Relaxed structures from a DFT study of interstitial N near the interface of SiO2 on Si3N4

They can include metastable forms and reference structures, such as a clean host or a free molecule. Learned potentials proposed many of the starting structures, and made any amorphous part.

A periodic cell (H11N82O75Si97, net moment 1 μB), relaxed in r2SCAN:
265
Lattice="11.3 0 0 0 11.3 0 0.0291 0.0511 25.4063" pbc="T T T"
O 6.308 10.158 0.135
Si 6.871 8.634 0.237
N 1.793 6.484 0.343
Si 3.214 9.739 0.296
O 10.498 10.6 0.33
O 8.984 5.919 0.372
N 10.714 7.876 0.424
Si 9.627 2.262 0.697
O 4.982 5.946 0.813
N 4.189 8.38 0.814
O 11.083 2.952 0.938
N 1.673 9.279 0.866
Si 1.153 2.019 1.061
Si 6.112 4.821 1.107
N 3.779 11.159 1.075
N 8.304 3.111 1.305
Si 3.475 3.836 1.328
Si 5.514 10.931 1.276
Si 10.008 6.625 1.408
N 6.269 1.059 1.62
O 2.557 2.542 1.674
N 5.083 3.53 1.742
N 9.262 0.878 1.844
N 6.636 7.979 1.828
Si 10.618 11.134 1.893
N 11.203 5.513 2
Si 1.525 6.141 1.963
Si 7.777 1.609 2.091
N 0.676 0.889 2.226
N 2.712 4.97 2.338
N 7.109 5.296 2.449
Si 5.037 8.43 2.372
Si 1.307 9.2 2.568
Si 5.521 2.172 2.735
Si 8.038 3.904 2.819
N 5.211 10.071 2.794
N 9.16 7.114 2.908
H 10.274 9.054 2.947
N 10.984 9.774 2.858
Si 3.759 11.032 2.874
Si 7.404 6.941 2.955
N 1.481 7.551 3.073
N 7.077 2.558 3.433
Si 10.986 4.618 3.455
H 3.643 6.894 3.478
N 2.389 10.193 3.499
N 4.307 1.275 3.63
N 0.887 3.431 3.75
N 9.5 3.845 3.747
N 4.421 7.498 3.694
Si 0.717 1.7 3.839
Si 2.391 4.253 3.857
H 9.728 1.847 4.102
N 10.476 1.279 4.465
Si 9.674 6.718 4.545
N 11.177 5.994 4.647
N 6.85 7.383 4.59
N 2.438 5.683 4.736
Si 1.355 6.927 4.723
N 1.971 1.147 4.912
N 3.444 3.532 4.998
Si 3.537 1.869 5.107
N 8.464 5.545 5.143
Si 1.917 10.717 5.092
Si 5.265 7.214 5.163
H 7.448 2.421 5.276
Si 9.055 4.005 5.474
N 0.352 10.401 5.671
Si 10.303 0.302 5.796
Si 7.808 6.843 5.934
N 9.285 7.782 5.858
N 8.124 2.678 6.006
Si 3.329 4.997 5.965
N 4.894 5.666 6.026
N 1.861 7.713 6.21
N 3.119 10.143 6.21
H 5.628 10.701 6.29
N 8.951 10.679 6.324
H 10.877 4.967 6.417
N 5.093 8.281 6.562
N 4.225 1.534 6.671
N 10.196 4.261 6.68
Si 3.377 8.525 6.789
Si 9.32 9.074 6.919
Si 4.371 11.12 6.902
N 10.779 0.841 7.325
N 2.29 5.175 7.371
Si 5.83 5.267 7.436
N 7.03 6.56 7.411
Si 0.398 10.626 7.376
Si 7.533 2.465 7.605
N 6.125 3.541 7.654
Si 1.828 6.801 7.739
N 7.739 9.159 7.806
Si 8.051 10.893 7.825
N 6.855 0.846 7.932
Si 6.355 8.139 7.87
N 10.785 9.294 7.966
N 1.686 0.188 8.128
Si 4.723 2.554 8.07
N 0.625 3.141 8.283
Si 10.279 3.759 8.277
N 3.175 7.691 8.317
Si 0.581 1.478 8.412
N 8.976 2.662 8.611
Si 1.988 4.065 8.634
N 4.311 10.804 8.626
N 4.926 5.537 8.843
N 3.318 3.105 8.881
N 0.584 6.964 8.943
Si 5.715 0.356 9.228
Si 0.264 8.618 9.321
N 8.903 11.197 9.308
Si 4.298 7.002 9.433
Si 2.699 10.909 9.368
N 5.616 8.138 9.461
N 10.222 4.856 9.587
H 5.273 4.972 9.609
N 5.174 1.865 9.682
Si 9.502 1.459 9.765
N 1.731 9.548 9.88
N 11.198 1.228 10.004
N 1.694 4.842 10.144
H 9.373 4.824 10.132
Si 0.234 5.75 10.198
N 6.482 10.648 10.337
Si 3.662 2.304 10.404
N 2.631 0.905 10.582
Si 5.829 9.127 10.84
Si 8.068 11.175 10.784
N 10.905 8.731 10.901
N 3.83 6.467 11.012
H 8.786 7.116 10.98
N 8.633 1.548 11.223
Si 1.011 0.947 11.302
Si 2.879 5.012 11.348
Si 1.168 9.271 11.486
N 3.642 3.485 11.714
N 11.13 6.282 11.82
Si 9.946 7.584 11.753
N 4.4 9.123 11.866
O 6.934 8.666 11.964
N 0.916 10.77 12.249
N 0.719 2.304 12.268
Si 3.724 7.59 12.301
N 2.011 8.04 12.431
N 8.503 10.697 12.373
Si 8.716 1.046 12.847
O 2.183 5.442 12.77
Si 1.096 6.642 12.934
O 5.635 4.614 12.988
Si 7.239 9.853 13.067
N 5.918 10.991 13.058
Si 4.419 3.549 13.307
N 9.544 8.194 13.306
Si 4.484 10.135 13.298
H 10.084 9.03 13.51
O 3.209 11.072 13.483
O 7.535 1.762 13.694
O 4.955 2.09 13.681
N 4.634 6.965 13.726
Si 1.638 10.857 13.786
Si 0.428 2.234 13.932
Si 6.012 5.894 13.92
O 7.454 6.701 13.89
O 9.901 0.857 13.971
Si 6.127 1.072 14.033
O 1.19 0.905 14.503
O 0.7 6.96 14.486
Si 8.366 7.927 14.521
O 1.09 3.522 14.607
N 10.183 2.142 14.68
O 3.591 3.941 14.694
N 7.409 9.361 14.698
O 1.313 9.566 14.69
N 4.702 9.448 14.886
Si 4.413 7.817 15.214
O 6.221 5.135 15.35
Si 1.403 8.113 15.414
O 6.124 0.43 15.534
Si 2.32 3.537 15.649
O 2.905 7.608 15.722
Si 6.106 10.083 15.673
O 9.109 7.821 15.949
O 5.513 7.339 16.334
Si 10.22 2.03 16.434
O 2.49 2.059 16.357
Si 6.322 5.97 16.725
O 1.737 4.615 16.76
O 10.611 3.49 16.931
O 10.57 5.961 16.866
O 0.767 8.337 16.875
O 8.774 1.626 17.007
O 0.074 1.076 17.071
Si 9.3 6.874 17.242
Si 1.666 1.006 17.348
O 7.822 6.167 17.33
O 5.995 9.849 17.281
Si 0.207 4.746 17.364
O 1.939 10.674 17.445
O 5.488 5.125 17.775
Si 1.205 9.347 18.077
Si 8.003 1.759 18.422
O 4.656 2.804 18.383
O 6.89 0.63 18.524
O 7.267 3.205 18.562
Si 5.804 10.767 18.613
Si 5.805 3.89 18.749
O 9.646 7.594 18.663
O 4.373 0.2 18.799
O 2.204 1.586 18.776
O 11.094 9.794 18.752
O 0.257 4.855 18.958
Si 3.782 1.669 19.147
O 2.107 8.474 19.146
Si 9.983 8.917 19.55
O 9.058 1.466 19.611
O 8.56 9.635 19.788
O 6.024 9.882 19.96
O 5.738 4.608 20.195
O 3.827 6.58 20.171
Si 2.487 7.493 20.409
Si 0.657 4.962 20.505
O 3.896 2.151 20.684
O 1.801 3.843 20.735
O 1.265 6.459 20.755
Si 7.366 9.88 20.869
Si 4.827 5.633 21.061
O 10.615 8.782 21.051
Si 8.974 1.017 21.17
O 10.63 4.615 21.406
O 7.661 0.077 21.475
Si 3.101 3.283 21.515
O 10.243 0.098 21.577
O 2.834 8.438 21.693
O 8.959 2.44 21.948
O 3.958 4.59 21.96
O 5.78 6.569 21.953
O 7.277 8.739 22.023
Si 10.841 10 22.13
O 1.121 10.291 22.374
Si 10.011 3.555 22.492
O 2.637 2.486 22.817
Si 6.804 7.416 22.868
Si 2.175 9.203 22.947
O 11.248 2.672 23.026
O 8.072 6.476 23.275
O 10.127 9.504 23.491
Si 1.378 2.938 23.69
O 9.272 4.285 23.74
O 1.426 4.622 23.766
O 1.257 8.148 23.779
O 3.67 6.551 24.005
O 3.22 9.81 24.047
N 6.105 7.792 24.391
Si 8.301 5.366 24.451
Si 2.532 5.507 24.58
H 9.522 1.81 24.739
O 1.497 1.87 24.908
O 6.89 4.78 25.039
Si 4.696 7.176 25.135
Si 9.958 9.285 25.079
O 3.355 4.245 25.185
O 8.44 8.89 25.333
Si 1.069 7.999 25.374

A periodic cell (H11N82O75Si97, charge -2, net moment 1 μB), relaxed in r2SCAN:
265
Lattice="11.3 0 0 0 11.3 0 0.0291 0.0511 25.4063" pbc="T T T"
O 6.308 10.139 0.146
Si 6.872 8.616 0.247
N 1.797 6.466 0.348
Si 3.213 9.726 0.309
O 10.502 10.58 0.319
O 8.996 5.893 0.368
N 10.72 7.853 0.425
Si 9.621 2.248 0.689
O 4.994 5.926 0.805
N 4.187 8.363 0.821
O 11.075 2.939 0.937
N 1.672 9.261 0.874
Si 1.146 2.007 1.049
Si 6.123 4.799 1.095
N 3.779 11.142 1.087
N 8.301 3.096 1.306
Si 3.476 3.821 1.321
Si 5.511 10.909 1.288
Si 10.009 6.605 1.412
N 6.268 1.039 1.622
O 2.555 2.525 1.654
N 5.086 3.509 1.73
N 9.255 0.857 1.823
N 6.632 7.96 1.836
Si 10.617 11.117 1.882
N 11.203 5.493 2.002
Si 1.524 6.122 1.967
Si 7.775 1.593 2.089
N 0.673 0.873 2.211
N 2.711 4.948 2.335
N 7.11 5.277 2.443
Si 5.033 8.41 2.383
Si 1.303 9.181 2.573
Si 5.517 2.154 2.734
Si 8.038 3.888 2.825
N 10.979 9.758 2.846
N 5.208 10.052 2.803
N 9.155 7.095 2.907
Si 3.755 11.015 2.885
Si 7.398 6.92 2.964
H 10.266 9.044 2.959
N 1.474 7.531 3.076
N 7.073 2.542 3.428
Si 10.982 4.6 3.461
H 3.627 6.883 3.485
N 2.383 10.175 3.499
N 4.303 1.26 3.629
N 0.882 3.409 3.74
N 4.415 7.476 3.696
Si 0.708 1.676 3.836
N 9.496 3.828 3.751
Si 2.386 4.232 3.856
H 9.727 1.849 4.123
N 10.466 1.246 4.45
N 11.168 5.975 4.644
Si 9.664 6.699 4.551
N 6.836 7.363 4.591
N 2.429 5.661 4.731
Si 1.347 6.907 4.733
N 1.964 1.123 4.898
N 3.436 3.513 4.994
Si 3.526 1.85 5.114
N 8.447 5.529 5.132
Si 1.901 10.694 5.1
Si 5.251 7.191 5.175
H 7.433 2.42 5.271
Si 9.047 3.995 5.489
N 0.338 10.374 5.661
Si 10.291 0.278 5.797
Si 7.796 6.827 5.94
N 9.278 7.757 5.857
N 8.11 2.668 5.999
Si 3.309 4.976 5.975
N 4.878 5.642 6.026
N 1.848 7.686 6.212
N 3.103 10.116 6.204
N 8.932 10.648 6.299
H 5.593 10.683 6.287
H 10.858 4.974 6.439
N 5.075 8.259 6.562
N 4.204 1.517 6.668
N 10.182 4.265 6.693
Si 3.36 8.501 6.802
Si 9.312 9.054 6.923
Si 4.341 11.103 6.91
N 10.76 0.817 7.315
N 2.264 5.144 7.367
Si 5.814 5.24 7.443
N 7.011 6.535 7.407
Si 0.38 10.607 7.377
Si 7.521 2.442 7.605
N 6.109 3.518 7.645
Si 1.81 6.771 7.751
N 7.714 9.128 7.773
Si 8.024 10.867 7.807
N 6.828 0.825 7.912
Si 6.335 8.115 7.882
N 10.779 9.261 7.955
N 1.664 0.168 8.121
Si 4.706 2.536 8.083
N 0.614 3.104 8.281
Si 10.274 3.729 8.288
N 3.164 7.654 8.315
Si 0.538 1.437 8.453
N 8.971 2.631 8.579
Si 1.969 4.035 8.647
N 4.277 10.789 8.62
N 4.913 5.516 8.846
N 3.314 3.1 8.887
N 0.562 6.937 8.939
Si 5.685 0.335 9.221
Si 0.26 8.601 9.329
N 8.879 11.129 9.268
Si 2.662 10.908 9.384
Si 4.284 6.977 9.451
N 5.594 8.117 9.467
N 10.206 4.842 9.588
H 5.238 4.936 9.61
Si 9.463 1.403 9.741
N 5.155 1.843 9.677
N 1.727 9.519 9.871
N 11.147 1.173 10.012
N 1.703 4.838 10.145
H 9.448 4.659 10.232
Si 0.228 5.723 10.211
N 6.434 10.607 10.307
Si 3.647 2.292 10.425
N 2.597 0.914 10.573
Si 8.011 11.142 10.743
N 10.907 8.716 10.901
Si 5.791 9.111 10.861
N 3.832 6.456 11.026
H 8.787 7.108 10.986
N 8.433 1.528 11.087
Si 0.965 0.996 11.358
Si 2.883 4.987 11.37
Si 1.172 9.273 11.497
N 3.666 3.476 11.727
N 11.124 6.26 11.822
Si 9.951 7.573 11.755
N 4.367 9.133 11.891
O 6.913 8.657 11.963
N 0.967 10.761 12.25
N 0.71 2.381 12.28
Si 3.707 7.585 12.319
N 8.5 10.689 12.316
N 1.993 8.01 12.421
Si 8.793 1.082 12.708
O 2.199 5.437 12.781
Si 1.09 6.613 12.945
O 5.644 4.632 12.977
Si 7.255 9.857 13.051
N 5.921 10.979 13.066
O 10.251 1.22 13.203
N 9.564 8.19 13.305
Si 4.459 10.166 13.334
Si 4.449 3.544 13.352
H 10.078 9.048 13.484
O 5.083 2.102 13.633
O 3.187 11.103 13.573
O 7.677 1.645 13.745
N 4.637 6.969 13.735
O 7.459 6.71 13.849
Si 1.585 10.87 13.841
Si 6.022 5.901 13.912
Si 6.215 1.059 14.031
Si 0.182 2.183 13.992
O 1.504 3.213 14.253
O 0.705 6.915 14.498
Si 8.382 7.908 14.512
O 0.94 0.769 14.613
N 7.44 9.353 14.688
O 1.342 9.495 14.674
O 3.752 3.919 14.806
N 4.718 9.442 14.906
N 10.49 2.836 15.177
Si 4.415 7.813 15.227
O 6.266 5.155 15.342
Si 1.409 8.071 15.421
O 6.151 0.421 15.536
Si 2.353 3.367 15.562
O 2.916 7.579 15.743
Si 6.137 10.077 15.665
O 9.112 7.723 15.94
O 2.562 1.921 16.356
O 5.504 7.329 16.355
O 1.618 4.4 16.648
Si 10.326 2.225 16.654
Si 6.311 5.955 16.732
O 10.475 5.752 16.867
O 0.767 8.27 16.889
O 8.823 1.668 17.068
O 0.079 1.045 17.194
Si 9.295 6.769 17.235
O 6.048 9.839 17.279
Si 1.66 0.95 17.351
O 7.783 6.157 17.389
Si 0.21 4.644 17.472
O 1.954 10.604 17.476
O 10.642 3.351 17.844
O 5.472 5.086 17.762
Si 1.199 9.295 18.081
Si 8.04 1.763 18.44
O 4.669 2.777 18.394
O 6.916 0.627 18.555
O 7.272 3.195 18.635
O 9.661 7.532 18.647
Si 5.84 10.761 18.602
Si 5.81 3.868 18.749
O 4.403 0.17 18.8
O 2.224 1.529 18.79
O 11.087 9.742 18.757
O 0.589 5.272 18.936
Si 3.791 1.634 19.133
O 2.068 8.42 19.195
Si 9.982 8.855 19.532
O 9.056 1.43 19.661
O 8.565 9.579 19.8
O 6.036 9.861 19.954
O 5.731 4.607 20.192
O 3.838 6.586 20.199
Si 0.729 5.033 20.507
Si 2.502 7.496 20.469
O 3.905 2.124 20.681
O 1.802 3.834 20.73
Si 7.37 9.856 20.864
O 1.345 6.47 21.016
Si 4.825 5.615 21.066
O 10.61 8.741 21.051
Si 8.968 0.991 21.197
O 10.648 4.599 21.319
Si 3.105 3.26 21.492
O 7.664 11.337 21.509
O 10.232 0.069 21.627
O 2.903 8.487 21.713
O 8.958 2.423 21.976
O 3.958 4.566 21.963
O 5.781 6.532 21.983
O 7.263 8.721 22.03
Si 10.832 9.957 22.125
Si 10.027 3.561 22.431
O 1.108 10.267 22.387
O 2.645 2.477 22.812
Si 6.801 7.403 22.871
O 11.257 2.679 22.99
Si 2.19 9.209 22.955
O 8.082 6.484 23.284
O 10.127 9.445 23.492
Si 1.38 2.931 23.668
O 9.304 4.306 23.693
O 1.424 4.611 23.774
O 1.286 8.137 23.788
O 3.673 6.543 24.009
O 3.22 9.826 24.065
Si 8.321 5.354 24.435
N 6.107 7.779 24.4
Si 2.534 5.495 24.575
H 9.518 1.817 24.724
O 1.478 1.863 24.893
O 6.91 4.76 25.028
Si 4.699 7.162 25.139
Si 9.962 9.257 25.079
O 3.364 4.236 25.18
Si 1.076 7.982 25.377
O 8.444 8.875 25.361

A periodic cell (H11N82O75Si97, charge -1, net moment 2 μB), relaxed in r2SCAN:
265
Lattice="11.3 0 0 0 11.3 0 0.0291 0.0511 25.4063" pbc="T T T"
O 6.309 10.14 0.146
Si 6.873 8.618 0.25
N 1.797 6.466 0.344
Si 3.214 9.731 0.312
O 10.501 10.581 0.321
O 8.988 5.902 0.377
N 10.721 7.854 0.423
Si 9.625 2.246 0.692
O 4.987 5.928 0.81
N 4.188 8.366 0.82
O 11.082 2.936 0.933
N 1.673 9.264 0.874
Si 1.15 2.003 1.058
Si 6.117 4.802 1.102
N 3.781 11.146 1.089
N 8.304 3.096 1.303
Si 3.476 3.819 1.324
Si 5.513 10.911 1.288
Si 10.011 6.609 1.414
N 6.269 1.041 1.621
O 2.558 2.524 1.663
N 5.085 3.511 1.734
N 9.259 0.859 1.831
N 6.634 7.961 1.837
Si 10.617 11.116 1.886
N 11.204 5.494 1.999
Si 1.525 6.123 1.964
Si 7.776 1.594 2.088
N 0.674 0.872 2.219
N 2.711 4.949 2.334
N 7.109 5.278 2.445
Si 5.034 8.412 2.382
Si 1.304 9.181 2.574
Si 5.519 2.155 2.734
Si 8.039 3.889 2.82
N 5.21 10.053 2.804
N 9.157 7.096 2.909
N 10.98 9.757 2.85
Si 3.757 11.015 2.885
Si 7.401 6.921 2.964
H 10.268 9.042 2.961
N 1.476 7.532 3.074
N 7.075 2.543 3.427
Si 10.985 4.599 3.456
H 3.632 6.88 3.484
N 2.385 10.175 3.5
N 4.306 1.26 3.629
N 0.885 3.409 3.741
N 9.499 3.827 3.744
N 4.417 7.478 3.697
Si 0.71 1.677 3.84
Si 2.388 4.232 3.854
H 9.725 1.836 4.116
N 10.47 1.252 4.461
Si 9.667 6.694 4.549
N 11.172 5.972 4.643
N 6.841 7.362 4.594
N 2.433 5.662 4.73
Si 1.349 6.906 4.728
N 1.966 1.124 4.904
N 3.439 3.512 4.993
Si 3.529 1.85 5.108
N 8.45 5.523 5.133
Si 1.904 10.695 5.097
Si 5.256 7.191 5.172
H 7.438 2.412 5.259
Si 9.051 3.988 5.477
N 0.342 10.376 5.666
Si 10.296 0.278 5.8
Si 7.8 6.82 5.94
N 9.282 7.749 5.861
N 8.114 2.659 5.99
Si 3.315 4.976 5.968
N 4.882 5.643 6.026
N 1.851 7.685 6.212
N 3.105 10.114 6.206
N 8.941 10.641 6.298
H 5.606 10.679 6.269
H 10.866 4.962 6.419
N 5.079 8.258 6.564
N 4.213 1.511 6.663
N 10.191 4.253 6.678
Si 3.363 8.498 6.798
Si 9.318 9.046 6.919
Si 4.354 11.095 6.895
N 10.759 0.808 7.33
N 2.271 5.144 7.364
Si 5.818 5.238 7.439
N 7.016 6.53 7.411
Si 0.383 10.602 7.377
Si 7.525 2.439 7.592
N 6.114 3.514 7.64
Si 1.815 6.769 7.745
N 7.72 9.124 7.777
Si 8.034 10.86 7.797
N 6.84 0.818 7.91
Si 6.34 8.111 7.878
N 10.785 9.255 7.956
N 1.664 0.163 8.131
Si 4.713 2.53 8.066
N 0.62 3.1 8.274
Si 10.28 3.726 8.272
N 3.167 7.652 8.315
Si 0.544 1.436 8.453
N 8.975 2.631 8.569
Si 1.975 4.03 8.633
N 4.29 10.777 8.609
N 4.915 5.508 8.846
N 3.317 3.089 8.874
N 0.571 6.933 8.942
Si 5.694 0.328 9.208
Si 0.265 8.594 9.323
N 8.898 11.123 9.26
Si 4.286 6.97 9.444
Si 2.68 10.889 9.369
N 5.599 8.108 9.47
N 10.218 4.826 9.582
H 5.253 4.933 9.609
Si 9.463 1.407 9.724
N 5.163 1.836 9.664
N 1.734 9.512 9.873
N 11.155 1.206 10.037
N 1.703 4.824 10.139
H 9.398 4.736 10.164
Si 0.232 5.716 10.202
N 6.44 10.6 10.304
Si 3.656 2.279 10.398
N 2.621 0.891 10.564
Si 8.017 11.128 10.72
N 10.91 8.711 10.901
Si 5.798 9.104 10.853
N 3.829 6.452 11.027
H 8.793 7.098 10.969
N 8.403 1.527 11.057
Si 1.007 0.976 11.335
Si 2.881 4.983 11.357
Si 1.175 9.262 11.49
N 3.661 3.457 11.71
Si 9.953 7.563 11.744
N 11.127 6.252 11.819
N 4.376 9.136 11.894
O 6.919 8.659 11.966
N 0.971 10.755 12.248
N 0.874 2.364 12.311
Si 3.71 7.588 12.313
N 8.516 10.694 12.307
N 1.997 8.009 12.428
Si 8.774 1.088 12.658
O 2.188 5.413 12.776
Si 1.095 6.607 12.938
O 5.617 4.636 12.972
Si 7.268 9.861 13.046
O 10.259 1.301 13.082
N 5.936 10.991 13.066
Si 4.441 3.525 13.309
N 9.553 8.175 13.294
Si 4.474 10.173 13.328
H 10.073 9.029 13.475
O 3.197 11.114 13.579
O 5.121 2.122 13.656
N 4.628 6.973 13.736
O 7.717 1.634 13.762
Si 1.601 10.861 13.828
Si 0.175 2.132 13.928
Si 6 5.898 13.916
O 7.447 6.694 13.883
Si 6.239 1.06 14.039
O 1.128 3.378 14.531
O 0.717 6.915 14.497
Si 8.378 7.905 14.511
O 0.943 0.784 14.585
O 3.603 3.851 14.699
N 7.45 9.359 14.687
O 1.34 9.511 14.687
N 4.728 9.453 14.902
N 10.293 2.659 15.109
Si 4.424 7.825 15.224
O 6.202 5.129 15.343
Si 1.416 8.074 15.42
O 6.177 0.425 15.543
Si 2.288 3.414 15.606
O 2.925 7.596 15.747
Si 6.147 10.079 15.668
O 9.128 7.734 15.932
O 2.499 1.944 16.341
O 5.524 7.337 16.342
Si 10.307 2.154 16.719
O 1.708 4.491 16.742
Si 6.31 5.952 16.722
O 10.511 5.78 16.868
O 0.774 8.265 16.889
O 8.81 1.671 17.103
O 0.077 1.008 17.18
Si 9.302 6.784 17.227
O 7.804 6.128 17.339
O 6.045 9.842 17.282
Si 1.67 0.934 17.365
Si 0.275 4.735 17.516
O 1.955 10.598 17.481
O 10.742 3.375 17.696
O 5.475 5.109 17.777
Si 1.198 9.281 18.092
O 4.658 2.786 18.384
Si 8.004 1.766 18.48
O 6.899 0.625 18.562
O 7.257 3.204 18.63
O 9.649 7.537 18.642
Si 5.825 10.751 18.612
O 11.081 9.74 18.747
O 4.392 0.175 18.798
O 2.222 1.539 18.784
Si 5.792 3.882 18.758
O 0.532 5.285 19.008
Si 3.793 1.642 19.142
O 2.061 8.41 19.205
Si 9.973 8.86 19.536
O 9.048 1.452 19.672
O 8.556 9.586 19.792
O 6.028 9.859 19.962
O 5.718 4.602 20.203
O 3.832 6.582 20.21
Si 2.508 7.503 20.494
Si 0.727 5.046 20.579
O 3.904 2.136 20.681
O 1.806 3.844 20.738
Si 7.367 9.853 20.871
O 10.606 8.744 21.047
Si 4.822 5.617 21.085
O 1.351 6.484 21.056
Si 8.967 0.993 21.215
O 10.646 4.604 21.368
Si 3.105 3.264 21.51
O 7.66 11.34 21.504
O 10.232 0.066 21.614
O 2.917 8.506 21.718
O 8.958 2.423 21.99
O 3.958 4.566 21.981
O 5.786 6.536 21.982
O 7.272 8.716 22.03
Si 10.834 9.957 22.128
O 1.11 10.27 22.375
Si 10.025 3.554 22.473
O 2.64 2.464 22.813
Si 6.807 7.4 22.88
O 11.259 2.667 23.009
Si 2.194 9.222 22.962
O 8.084 6.473 23.285
O 10.128 9.451 23.492
Si 1.384 2.922 23.684
O 9.3 4.295 23.726
O 1.429 4.605 23.768
O 1.289 8.146 23.786
O 3.675 6.541 24.008
O 3.222 9.841 24.068
N 6.109 7.779 24.402
Si 8.314 5.355 24.451
Si 2.536 5.494 24.577
H 9.522 1.805 24.73
O 1.491 1.853 24.903
O 6.901 4.763 25.034
Si 4.698 7.164 25.141
Si 9.962 9.259 25.082
O 3.361 4.231 25.18
Si 1.078 7.985 25.377
O 8.444 8.875 25.354
